DFT results

| crystal | symmetry | case | functional | result |
|---|---|---|---|---|
| K2MnAs2 | Ibam, no. 72 | - | r²SCAN | density 3.12 g/cm³; energy above competing phases 119 meV/atom; cohesive energy 2.67 eV/atom; states at Fermi level 0.39 per eV per atom |
| LiMgAs | F-43m, no. 216 | - | derived from r2SCAN+rVV10, and from the RPA on the lowest face (on RPBE's orbitals, with r2SCAN+rVV10's relaxation) | Griffith toughness by the RPA 0.397 MPa √m |
| Y3InN | Pm-3m, no. 221 | H in an interstitial position (H(i)) | r²SCAN | binding energy of one added H atom -0.12 eV; volume that one added H atom takes up 0.7 Å³; change of the cell's net moment with one H atom added 0.00 μB |
| Ta4SiC2 | P63/mmc | - | r²SCAN | volume 13.7 Å³ per atom |
| Hg5In2S8 | I-4m2, no. 119 | - | HSE | calculated least direct gap 1.30 eV; calculated band gap with spin-orbit coupling 1.28 eV |
| CuAu8(301) | I4/mmm, no. 139 | - | r²SCAN | work function 5.20 eV |
| MgZn3Se4 | P-43m, no. 215 | - | the study of doping limits (r2SCAN, against HSE06's band edges) | p-type doping limit above the valence-band top -0.14 eV; n-type doping limit below the conduction-band bottom -0.17 eV |
| BeAl2Te4 | I-4, no. 82 | - | HSE | net magnetic moment 0.00 μB per atom |